First-principles data

## Al2FeMn4V (P4/mmm, tetragonal)
r²SCAN results
remark: doubtful
net magnetic moment μ: 1.48 μB per atom

## (1 0 0)-oriented CuPrSb2 surface (P4/nmm, tetragonal), slab thickness = 4.3 Å
GGA-PBEsol results
density of electronic states g(E) within roughly 0.2 eV on either side of the Fermi level: 1.948 states/eV per atom
spin polarization around the Fermi energy: 79.85 %
maximum local spin moment: 2.157 μ_B

## stannite-type Cu2GeHgS4
LDA results
computed occupied-unoccupied gap: 0.030 eV

## BaMnO8S2 (P321, trigonal), neutral Li in an interstitial position, 36-site supercell
PBEsol+DMFT results
maximum dynamically screened moment of a d shell in the paramagnetic state: 4.881 μ_B
maximum instantaneous local moment of a d shell: 4.893 μ_B

## CGe6Si5 (Pmm2, orthorhombic), substitutional In on the Si site (site 2 of 5), 1-in-20 replacement
MS-PBEl results
remark: doubtful: it includes the strain energy of another functional's geometry
substitution energy E_sub: 0.31 eV

## (1 1 0)-oriented Cl2IRbSn surface (P2_1/m, monoclinic), slab thickness = 9.2 Å
PBEsol+D3(BJ) results
electron affinity (EA): 2.97 eV

## Au5MgSr (I-4m2, tetragonal)
vdW-DF-cx results
density of electronic states g(E) within roughly 0.2 eV on either side of the Fermi level: 0.358 states/eV per atom

## Al4CuLa2Rh3 (P-4m2, tetragonal), substitutional Mn on the Cu site, 1-in-4 replacement
GGA-PBEsol results
density of electronic states g(E) within roughly 0.4 eV on either side of the Fermi level: 0.734 states/eV per atom
spin polarization around the Fermi energy: -4.00 %
total magnetic moment per cell: 1.838 μ_B
maximum local spin moment: 2.661 μ_B

## Mo2O9Zn3 (P2_1/m, monoclinic), substitutional Te on the Mo site (site 2 of 2), 1-in-4 replacement
HSE results
remark: doubtful: it includes the strain energy of another functional's geometry
substitution energy E_sub: 5.14 eV

## As3Ga8Sb5 (Amm2, orthorhombic), substitutional Se on the Sb site (site 3 of 4), 1-in-10 replacement
optB86b-vdW results
computed occupied-unoccupied gap: 0.000 eV

## Mg2VI6 (C2/m), sheet, 1 layer
HSE06+D3(BJ) results
IP: 6.45 eV

## Ag2AsCs2PRb2 (Pm, monoclinic)
MACE-MPA-0 (machine-learned potential) results
transverse wave speed c_T in a polycrystalline solid: 1.304 km/s
Debye temperature from elastic constants: 133.2 K